DFT results

| Formula | Symmetry | Case | Functional | Remark | Result |
|---|---|---|---|---|---|
| SnBiSbTe4 | R3m, #160 | 2D slab, N = 2 layers | LDA | - | CBM depth below vacuum 4.55 eV |
| rocksalt InN | Fm-3m, #225 | (001) slab, slab thickness = 7.0 Å | PBEsol | doubtful | work function Φ 4.36 eV |